DFT results

Q: What does PBEsol on HSE06 geometries give for an Al-on-Ga substitution complexed with a Ca-on-Ga substitution in GaN (gallium mononitride) (charge +1, spin 1, about C1 symmetry, nucleus: Ga with 4 N at 1.92 to 1.96 Å, 4.05 Å from the atom with the most spin)?
A: The ⁶⁹Ga quadrupole coupling constant is 12.4 MHz and the atomic spin population (Voronoi partitioning) is -0.001 electrons.

Task: estimate the PBEsol on HSE06 geometries result for an In-on-Ga substitution complexed with a Mg-on-Ga substitution in monoclinic gallium sesquioxide (charge 0, spin 1/2, on the Ga site with 6 O at a mean 2.00 Å and the Ga site with 6 O at a mean 2.00 Å, about C1 symmetry, nucleus: Ga with 6 O at 1.93 to 2.09 Å, 2.09 Å from the atom with the most spin).
Answer: ⁶⁹Ga quadrupole coupling constant 14.2 MHz and atomic spin population (Voronoi partitioning) -0.004 electrons

Q: What does PBEsol on HSE06 geometries give for an Al-on-Zr substitution complexed with a Ga-on-Zr substitution in monoclinic zirconium(IV) oxide (P2₁/c, no. 14) (charge -1, spin 1/2, about C1 symmetry, nucleus: Ga with 4 O at 1.91 to 1.93 Å, part of the defect, 2.69 Å from the atom with the most spin) (remark: this charge is never the stable one)?
A: The ⁶⁹Ga quadrupole coupling constant is 32.4 MHz and the atomic spin population (Voronoi partitioning) is -0.002 electrons.

Task: estimate the HSE result for Ga on Mg's site in MgO (Fm-3m) (charge 0, spin 1/2, about Oh symmetry, nucleus: Ga with 6 O at 2.16 to 2.19 Å, part of the defect and with the most spin) (remark: this charge is never the stable one).
Answer: ⁶⁹Ga quadrupole coupling constant 0.00 MHz, atomic spin population (Voronoi partitioning) 0.383 electrons, s-projected spin magnetization within the atom's PAW sphere 0.391 electrons, spin-up minus spin-down p occupation in the atom's PAW sphere 0.007 electrons and d-orbital spin population in the atom's PAW sphere -0.003 electrons